[HSE06] Ga5In2P3Sb4 (P1), Mg_Ga (site 3 of 5), 1 out of 15: substitution energy = 0.6 eV
[PET-OMat-S (machine-learned potential)] LaTaO4 (Cmc21), Rh substituting for Ta, 1 in 4: substitution energy = 8.8 eV
[mBEEF] La2NSnY (P2/m), Zr_Y, 1 out of 6 (remark: doubtful: it includes the strain energy of another functional's geometry): substitution energy = 0.7 eV
[PET-OMat-S (machine-learned potential)] PtSiZr (P63mc), Fe_Pt, 1 out of 12: substitution energy = 1.2 eV
[HSE06] In8As7Sb (P-4m2), Ti substituting for In (next to 3 As and 1 Sb), 1 in 16: substitution energy = 0.0 eV
[PET-MAD-S 1.6 (machine-learned potential)] MgSn4Se5 (C2/m), As substituting for Se (site 2 of 3), 1 in 15: substitution energy = 0.8 eV
[PBEsol] Mg6PdRh2 (P-3m1), Zn_Mg (next to 3 Mg, 1 Pd and 3 Rh), 1 out of 24: substitution energy = -0.2 eV
[r2SCAN+D3(BJ)] AgBrH3N (P21/m), P_N, 1 out of 12: substitution energy = 1.5 eV